## Fe3CoPtNi [P4mm]
PET-OMat-S (machine-learned potential) results
stiffness matrix element C44: 104.2 GPa
VRH Poisson's ratio: 0.337
longitudinal acoustic velocity (polycrystalline average): 5.050 km/s
transverse elastic wave velocity in the polycrystal: 2.504 km/s
Debye temperature from elastic constants: 362.4 K

## Ta-Al compound Ta₄Al₅ [No. 139]
SevenNet-l3i5 (machine-learned potential) results
stiffness matrix element C44: 54.76 GPa
VRH Poisson's ratio: 0.389
longitudinal acoustic velocity (polycrystalline average): 4.587 km/s
transverse elastic wave velocity in the polycrystal: 1.958 km/s
Debye temperature from elastic constants: 258.4 K

## α-MnS [Fm-3m]
GGA-PBEsol results
stiffness matrix element C44: 35.08 GPa
largest atomic spin magnetic moment: 3.774 Bohr magnetons
VRH Poisson's ratio: 0.221
longitudinal acoustic velocity (polycrystalline average): 5.295 km/s
transverse elastic wave velocity in the polycrystal: 3.168 km/s
Debye temperature from elastic constants: 422.8 K
lab value: C44 52 GPa (NaCl structure), ordered moment 5 μB (α, for Mn, low temperature, neutron diffraction), Debye temperature 419 K (NaCl type, from elastic constants)

## Si5C3 [I-42m]
r²SCAN results
stiffness matrix element C44: 179.4 GPa
VRH Poisson's ratio: 0.175
Vickers hardness (empirical model): 21.64 GPa
longitudinal acoustic velocity (polycrystalline average): 11.11 km/s
transverse elastic wave velocity in the polycrystal: 6.972 km/s
Debye temperature from elastic constants: 986.9 K

## Ni4S [P-421c]
PET-OMat-S (machine-learned potential) results
stiffness matrix element C44: 42.54 GPa
VRH Poisson's ratio: 0.364
longitudinal acoustic velocity (polycrystalline average): 5.471 km/s
transverse elastic wave velocity in the polycrystal: 2.530 km/s
Debye temperature from elastic constants: 379.5 K

## S₂Sb₂Te [No. 166]
PET-OMat-S+D3(BJ) (machine-learned potential) results
stiffness matrix element C44: 32.20 GPa
VRH Poisson's ratio: 0.309

## AuCuGa₂O₄ (gold copper gallium oxide) [No. 187]
MACE-MPA-0+D3(BJ) (machine-learned potential) results
stiffness matrix element C44: 26.16 GPa
VRH Poisson's ratio: 0.341
longitudinal acoustic velocity (polycrystalline average): 4.952 km/s
transverse elastic wave velocity in the polycrystal: 2.433 km/s
Debye temperature from elastic constants: 357.9 K

## La4YIn5 [P4/mmm]
PET-OMat-S (machine-learned potential) results
stiffness matrix element C44: 35.94 GPa
VRH Poisson's ratio: 0.344
longitudinal acoustic velocity (polycrystalline average): 3.258 km/s
transverse elastic wave velocity in the polycrystal: 1.587 km/s
Debye temperature from elastic constants: 170.6 K

## V5MnRu4 [P4/mmm]
SevenNet-0 (machine-learned potential) results
stiffness matrix element C44: 60.36 GPa
VRH Poisson's ratio: 0.392
longitudinal acoustic velocity (polycrystalline average): 5.815 km/s
transverse elastic wave velocity in the polycrystal: 2.456 km/s
Debye temperature from elastic constants: 349.3 K

## LaRhGeO [P4/nmm]
MACE-MPA-0 (machine-learned potential) results
stiffness matrix element C44: 35.44 GPa
VRH Poisson's ratio: 0.309
longitudinal acoustic velocity (polycrystalline average): 4.783 km/s
transverse elastic wave velocity in the polycrystal: 2.516 km/s
Debye temperature from elastic constants: 317.9 K

## Br₂H₆SSe [No. 160]
HSE06+D3 results
stiffness matrix element C44: 10.35 GPa
mixing energy relative to H₃SBr and H₃SeBr in the R3m structure: 0.595 meV per atom
VRH Poisson's ratio: 0.265

## Sc-Pt-Zn compound ScPt₂Zn [No. 123]
PET-OMAD-S (machine-learned potential) results
stiffness matrix element C44: 61.53 GPa
VRH Poisson's ratio: 0.367

## Pd-Ni compound Pd₅Ni [No. 123]
EAM (force field) results
stiffness matrix element C44: 72.95 GPa
VRH Poisson's ratio: 0.375
longitudinal acoustic velocity (polycrystalline average): 4.636 km/s
transverse elastic wave velocity in the polycrystal: 2.072 km/s
Debye temperature from elastic constants: 287.3 K

## As₂Ba₃O₂Se₆ [No. 164]
GGA-PBEsol results
stiffness matrix element C44: 12.15 GPa
largest normal-mode wavenumber at the simulation cell's Brillouin-zone center: 795.3 cm-1
VRH Poisson's ratio: 0.398
longitudinal acoustic velocity (polycrystalline average): 2.825 km/s
transverse elastic wave velocity in the polycrystal: 1.162 km/s
Debye temperature from elastic constants: 129.3 K

## RbAuS₂ (rubidium gold sulfide) [No. 127]
GGA-PBEsol results
stiffness matrix element C44: 10.11 GPa
VRH Poisson's ratio: 0.287
longitudinal acoustic velocity (polycrystalline average): 2.821 km/s
transverse elastic wave velocity in the polycrystal: 1.543 km/s
Debye temperature from elastic constants: 172.5 K

## Mo-Zn compound Mo₂Zn [No. 164]
PET-MAD-S 1.6 (machine-learned potential) results
stiffness matrix element C44: 100.3 GPa
VRH Poisson's ratio: 0.296
longitudinal acoustic velocity (polycrystalline average): 5.954 km/s
transverse elastic wave velocity in the polycrystal: 3.203 km/s
Debye temperature from elastic constants: 431.2 K

## PtPd4Au4 [I4/mmm]
PET-OMAD-S (machine-learned potential) results
stiffness matrix element C44: 63.25 GPa
largest normal-mode wavenumber at the simulation cell's Brillouin-zone center: 181.2 cm-1
VRH Poisson's ratio: 0.392
longitudinal acoustic velocity (polycrystalline average): 3.862 km/s
transverse elastic wave velocity in the polycrystal: 1.629 km/s
Debye temperature from elastic constants: 219.4 K

## Mg₂MnI₆ (magnesium manganese iodide) [No. 162]
r2SCAN+rVV10 results
stiffness matrix element C44: 5.77 GPa
largest atomic spin magnetic moment: 4.631 Bohr magnetons
VRH Poisson's ratio: 0.258

## GdTi2Ir2 [Fmmm]
SevenNet-0 (machine-learned potential) results
remark: doubtful: it relaxed to a cell whose proportions differ from the given one's by over 8%
stiffness matrix element C44: 42.67 GPa
VRH Poisson's ratio: 0.391
longitudinal acoustic velocity (polycrystalline average): 4.184 km/s
transverse elastic wave velocity in the polycrystal: 1.774 km/s
Debye temperature from elastic constants: 222.5 K

## La-Ga compound La₉Ga₄ [No. 87]
SevenNet-l3i5 (machine-learned potential) results
stiffness matrix element C44: 8.00 GPa
VRH Poisson's ratio: 0.377
longitudinal acoustic velocity (polycrystalline average): 2.496 km/s
transverse elastic wave velocity in the polycrystal: 1.110 km/s
Debye temperature from elastic constants: 118.6 K

## ordered Ga₀.₈Al₀.₂P [No. 160]
PET-OMat-S (machine-learned potential) results
stiffness matrix element C44: 44.06 GPa
VRH Poisson's ratio: 0.234
Vickers hardness (empirical model): 7.451 GPa
longitudinal acoustic velocity (polycrystalline average): 6.227 km/s
transverse elastic wave velocity in the polycrystal: 3.668 km/s
Debye temperature from elastic constants: 439.6 K

## Au-Cu-In compound AuCuIn₄ [No. 123]
SevenNet-l3i5 (machine-learned potential) results
stiffness matrix element C44: 11.46 GPa
VRH Poisson's ratio: 0.398
longitudinal acoustic velocity (polycrystalline average): 2.926 km/s
transverse elastic wave velocity in the polycrystal: 1.205 km/s
Debye temperature from elastic constants: 141.8 K

## Ag-Cu compound Ag₅Cu₂ [No. 139]
EAM (force field) results
stiffness matrix element C44: 51.75 GPa
VRH Poisson's ratio: 0.368
longitudinal acoustic velocity (polycrystalline average): 3.926 km/s
transverse elastic wave velocity in the polycrystal: 1.791 km/s
Debye temperature from elastic constants: 239.5 K

## ordered ZnS₀.₅Se₀.₅ [No. 122]
MACE-MPA-0 (machine-learned potential) results
stiffness matrix element C44: 41.42 GPa
VRH Poisson's ratio: 0.302
longitudinal acoustic velocity (polycrystalline average): 4.704 km/s
transverse elastic wave velocity in the polycrystal: 2.507 km/s
Debye temperature from elastic constants: 297.9 K